First-principles data

## transition state of the gas-phase abstraction W((CH3)3CN)2(N(CH3)2)2 + OH → W(CH3C(CH2)(CH3)N)((CH3)3CN)(N(CH3)2)2 + H2O, doublet path
ωB97X-D3(BJ) results
imaginary frequency magnitude: 1149 cm⁻¹
sum of Hirshfeld charges on the atoms of the first reactant: 0.14 e
net spin population (α − β) on the first reactant moiety: 0.41

## transition state for conversion of Rh(NH2)2Cl and NH3 into Rh(NH2)3 and HCl by homogeneous vapor-phase protonolysis, singlet path
ωB97X-D3(BJ) results
imaginary frequency magnitude: 104 cm⁻¹
sum of Hirshfeld charges on the atoms of the first reactant: -0.14 e